r2SCAN+rVV10 run on one N2 molecule on suspended single-layer 1H-MoS2 containing an S divacancy made of one vacancy per face, as close together as possible, chemisorbed (remark: one such state, which may not be the lowest) finished: center-of-mass distance from the midplane of the sheet = 0.00 Å, lateral distance of the center of mass from the defect center = 0.00 Å, acute angle between the molecular axis and the sheet normal = 0 °, sum of the net atomic Bader charges in the molecule = -1.68 e, smallest separation between nitrogen in the molecule and molybdenum in the sheet = 2.04 Å, r_NN of the molecule = 1.517 Å